NbAg (space group Cmmm)
functional: GGA-PBEsol
volume per atom: 16.8 A^3/atom

TiPbO2S (space group P4mm, no. 99)
functional: PET-MAD-S 1.6 (machine-learned potential)
volume per atom: 16.7 A^3/atom